Calculated properties

Formula & Space group & Case & Functional & Result \\
\hline
Sc(NH3)Cl3 & P-1, no. 2 & - & r2SCAN+rVV10 and r2SCAN & hole polaron coupling constant (Froehlich alpha) 5.30; polaron binding energy Ep (holes) 213 meV \\
BaV2O6·H2O & P212121, no. 19 & single point on the r2SCAN geometry & G0W0@HSE06 & calculated VBM–CBM gap 5.73 eV \\